Calculations on Ag6CrSiO8 in I4_1/amd, No. 141 with r²SCAN yield an ε_2^inter(3 eV) of 6.3 and an ε_2^inter(5 eV) of 3.6.

With r²SCAN+rVV10, we obtain for LaSnSb2 in P4/nmm, No. 129 an ε_2^inter(0.5 eV) of 58, an ε_2^inter(0.75 eV) of 35, an ε_2^inter(1 eV) of 39, an ε_2^inter(1.25 eV) of 31, an ε_2^inter(1.5 eV) of 22 and an ε_2^inter(2 eV) of 17.

Calculations on PdZnIn in Cmcm, No. 63 with r²SCAN yield an ε_2^inter(3 eV) of 12 and an ε_2^inter(5 eV) of 6.5.

Calculations on Sc2N in R-3m, No. 166 with r²SCAN yield an ε_2^inter(3 eV) of 5.5 and an ε_2^inter(5 eV) of 6.6.